| Formula | Symmetry | Functional | Result | experiment |
|---|---|---|---|---|
| Cs2BaSrI6 | P21/c | r2SCAN+rVV10 | ρ 4.29 g/cm3; formation energy ΔEcp relative to the most competing phases 25 meV atom⁻¹; cohesive energy per atom 3.37 eV/atom | - |
| monoclinic Sc2Ho4O9 | #12 | r2SCAN | ρ 7.80 g/cm3; formation energy ΔEcp relative to the most competing phases 30 meV atom⁻¹ | - |
| half-Heusler SnPtZr | - | r2SCAN | ΔEf -1.15 eV/atom | - |
| orthorhombic TiGd2PbO6 | #36 | r2SCAN | calculated band-gap energy 3.75 eV | - |
| orthorhombic HgBaSe2 | #36 | r2SCAN+rVV10 | shear modulus of elasticity 16 GPa; modulus of elasticity 40 GPa | - |
| cubic Cu3La3Sb4 | #220 | PBE | ρ 7.47 g/cm3; cohesive energy per atom 4.24 eV/atom | - |
| Mn2HF3 | Cc | r2SCAN+U | cell volume per atom 12.4 Å3/atom | - |
| Fe3P | I-4 | r2SCAN | max. atomic moment 2.66 μ_B; μ0M 1.79 T; magnitude of the spin polarisation P at the Fermi energy 36 %; energy gain of the FM state over the most stable alternative spin configuration 49 meV per magnetic atom | ordered moment = 1.25 μB (Fe3P type, for Fe, Fe(III) site, neutron diffraction), saturation magnetisation = 1.19 T (tetragonal, 293 K) |